Q: What does r²SCAN+rVV10 give for the reaction Si-C + H2S → Si-SH + H-C of one molecule with one Si-C bond in organosilicate glass (SiCOH) with CH2 as a quarter of its bridges (modelled as Si32C16O48H32) (at one 1.85 Å bond picked as typical, with the attacked Si bonded to 2 O and 2 C, and the leaving C to 2 H and 2 Si at angles of 110°, 110° and 111° to the bond, at the transition state) (remark: the glass is a bond-switching model)?
A: The net charge on the attacked Si by Bader partitioning is 2.95 e, the leaving C Bader charge is -1.18 e, the Bader charge of the sulfur from the molecule is -0.55 e and the atoms-in-molecules (AIM) net charge of the transferred hydrogen is 0.10 e.

Q: What does r²SCAN+rVV10 give for the reaction Si-O + CH3OH → Si-OCH3 + H-O of one molecule with one Si-O bond in glassy Si2N2O (at one 1.64 Å bond picked as typical, with the attacked Si bonded to 1 O and 3 N, and the leaving O to 2 Si at an angle of 128° to the bond, before the molecule comes) (remark: a learned potential made the glass)?
A: The net charge on the attacked Si by Bader partitioning is 3.13 e and the leaving O Bader charge is -1.64 e.

Task: estimate the r²SCAN+rVV10 result for the reaction Si-H + HBr → Si-Br + H2 of one molecule with one Si-H bond in a-Si:H (10% H, H12Si108 cell) (at one 1.5 Å bond picked as typical, with the attacked Si bonded to 2 H and 2 Si, and the leaving H to 1 Si, before the molecule comes) (remark: a learned potential made the glass).
Answer: net charge on the attacked Si by Bader partitioning 1.39 e and leaving H Bader charge -0.64 e

Task: estimate the r²SCAN+rVV10 result for the reaction Si-O + HCl → Si-Cl + H-O of one molecule with one Si-O bond in amorphous SiO2 of ordinary density, built by bond switching (at one 1.62 Å bond picked for a low transition state, with the attacked Si bonded to 4 O, and the leaving O to 2 Si at an angle of 122° to the bond, in the product) (remark: the glass is a bond-switching model; the attacked bond doesn't fully break).
Answer: net charge on the attacked Si by Bader partitioning 3.22 e, leaving O Bader charge -1.55 e, Bader charge of the chlorine from the molecule -0.76 e and atoms-in-molecules (AIM) net charge of the transferred hydrogen 0.70 e